Simulation summary

| Compound | Space group | System | Theory | Result |
|---|---|---|---|---|
| AgCu<sub>2</sub>PSe<sub>4</sub> | No. 121 | (100) slab, 14.3 Å slab | HSE06 | calculated direct band gap 1.810 eV |
| CuCoSi | P-62m | - | r2SCAN | formation energy -0.2 eV atom⁻¹ |